Crystal & Symmetry & Case & Method & Remark & Result \\
\hline
monoclinic ZrO2 & P21/c & F on O's site next to Mg on Zr's site, charge 0, spin 1/2, on the O site with 3 Zr at a mean 2.09 Å, about C1 symmetry, nucleus: Zr with 7 O at 2.05 to 2.25 Å, 2.25 Å from the atom with the most spin & DD-PBE0 on HSE06 geometries & this charge is never the stable one; the isotropic part is numerically unsure by about 3 MHz; the isotropic part lacks core polarization & ⁹¹Zr isotropic hyperfine coupling constant 9.53 MHz \\
the aqueous reaction S(O)2(OH)(OOH) + H16Si10 (SMILES [SiH2]1[SiH]2[SiH2][SiH]3[SiH2][SiH]1[SiH2][SiH]([SiH2]2)[SiH2]3) → H2SO4 + H16OSi10 (SMILES O[Si]12[SiH2][SiH]3[SiH2][SiH]([SiH2][SiH]([SiH2]3)[SiH2]1)[SiH2]2) & - & undissociated molecules at 1 mol/L in pure water, no explicit solvent & DLPNO-CCSD(T)/CBS//B3LYP-D4 plus ωB97M-V/SMD solvation & checked against only a few measurements & Gibbs free energy of reaction at 25 °C -424.2 kJ mol⁻¹ \\
an α-In2Se3-type monolayer of In2S2Se (S-In-S-In-Se from the bottom) & - & the polar form is the one with its fourfold metal below, in a form with sixfold metals and the middle anion off-centre, on its own relaxed lattice & r2SCAN+rVV10 & not checked against measurements & total-energy difference E − E(polar) -11.94 meV per 5-atom cell \\
interstitial Cu atom diffusing along the (10-13) twin boundary of WC-prototype TaN & - & - & DFT (PBEsol) & not checked against measurements & energy of the defect at the boundary minus that of the same defect in bulk TaN -5.32 eV \\
substitutional Ga on an Hf site near the amorphous HfO2/amorphous In3GaZn2O8 interface & - & a-HfO2 side, 2.0 Å from interface 2, site with 7 O nearest neighbors & HISS & one site in one model; a metastable level in HSE06; involves a charge at which the stack's own anions bond to each other; the same calculation in HSE06 missed its lab check & Et − Ev (+1/0), a-In3GaZn2O8 2.37 eV \\
a-InGaO (In:Ga = 2:1) & - & Ga atom (neighbours O at 1.83, 1.86, 1.87 and 1.89 Å; nearest metal Ga at 3.07 Å; 1.77 Å from the defect) at an O vacancy (charge +2; the missing O was bonded to 3 In and 1 Ga; nearest metals Ga at 1.8 Å, In at 2.1 Å, In at 2.1 Å, In at 2.6 Å and Ga at 3.8 Å) & LAK on r2SCAN geometries & such values missed their lab check; a learned potential made the glass; includes a lasting rearrangement of the glass & C_Q(⁷¹Ga) -17.8 MHz; quadrupolar asymmetry parameter ηQ 0.84 \\
fluorine-covered α-cristobalite SiO2(101) at 4.9 F atoms/nm² & - & etch step (*O)3SiF + H(g) → (*O)2SiF• + *OH (H• breaking the Si-O back bond, from the O side), supercell cross-section 1.63 nm² & RPBE//r2SCAN+rVV10 & not checked against measurements & E_ads = E(surface + reactant) − E(surface) − E(reactant) 0.08 eV; reaction energy from separated reactants to product 0.95 eV; ΔE_rxn (separated reactants → product, best site found) 0.62 eV \\
surface reaction CH3CH2OH(ads) → CH2CH2OH(ads) + H(ads) on Rh(111) precovered with 1.9 ethylcyclopentadienyl groups per nm² & - & cell cross-section 1.57 nm^2 & RPBE//rev-vdW-DF2 & not checked against measurements & ΔE of reaction with adsorbates at infinite separation 0.33 eV \\
Ni(CO) on Si-precovered (10.4 nm⁻²), Si-terminated NiSi2(111) & - & cell cross-section 1.15 nm^2 & optB88-vdW//rev-vdW-DF2 & the same calculation in rev-vdW-DF2 missed its lab check on clean surfaces & formation energy referenced to solid Ni and gas-phase CH4, H2O and H2 1.10 eV; shift in adsorption energy vs. the clean surface (positive if weaker) 0.20 eV \\
reaction Cu(acac)2(g) + 4 [AlH(CH3)2]2(g) → CuAl2(s) + 2 Al(acac)(CH3)2(g) + 4 Al(CH3)3(g) + 4 H2(g) & - & acac: acetylacetonate & r2SCAN+rVV10//rev-vdW-DF2 & this method missed its lab check, putting depositions too far uphill & electronic energy change of the reaction, ΔE -2.77 eV; ΔG at 200 °C with each gas at 1 bar -6.24 eV; ΔG at 300 °C with each gas at 1 bar -6.90 eV; ΔG at 400 °C with each gas at 1 bar -7.57 eV \\
cluster of 4 nickel atoms on a bare (10-10)-oriented wurtzite ZnO substrate & - & before reaction with the surface & DFT (PBEsol) & the same calculation in r2SCAN+rVV10 missed its lab check; the flat form isn't level & total energy difference, heaped or upright configuration minus flat-lying configuration 0.06 eV \\
surface reaction CH2CCH2O_ads → CH2CCH2_ads + O_ads on single-crystal Co(0001) & - & - & harmonic transition-state theory on rev-vdW-DF2 & this method missed its lab check on barriers; the program warned about an electronic state & log10 of the reverse rate constant in s⁻¹ at 300 °C, per site at unit coverages 3.4 \\
ordered Ga0.5Al0.5Sb & P-4m2 & W_i, alloy with an ordered atomic arrangement & r2SCAN+rVV10 with HSE06 band edges & a lower state may be missing; spin-orbit coupling matters here, and is left out; less sure for a partly filled d or f shell; a charge may not be stable & (2+/1+) double donor level above the valence band 0.13 eV; (2+/1+) double donor level below the conduction band 0.96 eV \\
ruthenium (Ru) & P63/mmc & randomly distributed substitutional I on Ru sites, 3.1 for every 100 atomic sites of the perfect crystal & DFT (PBEsol) & - & typical dNN(I–I) 3.82 Å; typical shortest I–Ru distance for each I atom 2.67 Å; typical dNN(Ru–Ru) 2.60 Å \\
amorphous In-Zn oxide (In:Zn = 1:5) & - & O atom (of a hydroxyl; neighbours Zn at 1.98 Å (which has 3 O), Zn at 2.01 Å (5 O), Zn at 2.08 Å (4 O); H at 0.996 Å; 1.0 Å from the defect) at interstitial H (charge -1; as a hydroxyl; nearest metals Zn at 2.4 Å, Zn at 2.4 Å, Zn at 2.4 Å, Zn at 2.6 Å and Zn at 2.7 Å) & r2SCAN meta-GGA & not checked against measurements; a learned potential made the glass; metals trap two of the electrons, and in HSE06 such forms are almost never as stable as charge +1; includes a lasting rearrangement of the glass; without the cell's charged background, about 0.2 eV higher per unit of positive charge; with the core hole its sign may differ & O 1s BE shift (initial state only) vs. mean O BE of the defect-free film 0.85 eV; initial-state contribution to the O 1s binding energy shift, referenced to the same atom with no defect present 1.03 eV \\
clean InAs(110) slab & - & Hf atom (in Cl3Hf; bonded to 3 Cl, and to As of the surface) of the adsorbed product of the step HfCl4 → HfCl3* + Cl*, surface coverage 0.64 nm⁻² & HSE06 ΔSCF on r2SCAN+rVV10 geometries & its lab check passed, but had no case like this; its calibration, in a metal, may not carry over; the product may have lower forms; less sure, as electrons probably drifted into a level that the hole pulls down; less sure for a transition metal in a compound & Hf 4f7/2 BE (vs. E_vac of the adsorbate-free surface, one-point calibration to experiment) 21.93 eV \\